formula; space group; method; remark; result
calcite-type indium borate; R-3c, #167; G0W0 with the Bethe-Salpeter equation (from r2SCAN); -; "G0W0-BSE energy of the first direct exciton 5.70 eV; calculated excitonic binding energy entering the optical bandgap 0.44 eV"
PbSb2O6-type strontium metaantimonate; P-31m, #162; G0W0 with the Bethe-Salpeter equation (from r2SCAN); -; "G0W0-BSE energy of the first direct exciton 5.32 eV; calculated excitonic binding energy entering the optical bandgap 0.58 eV"
MgTiN2; R-3m; G0W0 with the Wannier-Mott model (from r2SCAN); with the binding by the Wannier-Mott model; G0W0-BSE energy of the first direct exciton 2.52 eV
Hg2Mo2O7; P2/c; G0W0 with the Bethe-Salpeter equation (from r2SCAN); -; "G0W0-BSE energy of the first direct exciton 3.46 eV; calculated excitonic binding energy entering the optical bandgap 0.41 eV"